Calculated properties

[PBEsol ΔSCF on r2SCAN geometries] CdTe, P_Te–H_i complex, charge 0, atom: Te with 4 Cd at 2.77 to 2.87 Å, 3.9 Å from the defect (remark: such values missed their lab check, which had only other elements): core-level Te 3d binding-energy shift (relative to the perfect crystal) = 0.13 eV
[r2SCAN ΔSCF] CuAu-type GaInAs2, Be_Ga–Te_As complex, In and Ga in alternate (001) planes (the real alloy is mostly random), charge 0, atom: Te with 1 Be at 2.56 Å, 1 Ga at 2.72 Å and 2 In at 2.84 Å, part of the defect (remark: such values missed their lab check, which had only other elements; one k-point can split like atoms by about 0.3 eV): core-level Te 3d binding-energy shift (relative to Te on As's site at charge +1) = -0.31 eV, initial-state part of the Te 3d shift (relative to Te on As's site at charge +1) = -0.35 eV, final-state (screening) part of the Te 3d shift (relative to Te on As's site at charge +1) = 0.04 eV
[HSE06 ΔSCF on r2SCAN geometries] GaAs, Mg_Ga–Te_As complex, charge 0, atom: Te with 3 Ga at 2.65 Å and 1 Mg at 2.75 Å, part of the defect (remark: such values missed their lab check, which had only other elements; one k-point can split like atoms by about 0.3 eV): core-level Te 3d binding-energy shift (relative to Te on As's site at charge +1) = -0.48 eV
[PBEsol ΔSCF on r2SCAN geometries] Si, Au_Si–Te_Si complex, charge -1, atom: Te with 3 Si at 2.57 Å and 1 Au at 2.71 Å, part of the defect (remark: such values missed their lab check, which had only other elements; one k-point can split like atoms by about 0.3 eV; less sure, as charge may have moved towards the hole): core-level Te 3d binding-energy shift (relative to Te on Si's site at charge +2) = -1.28 eV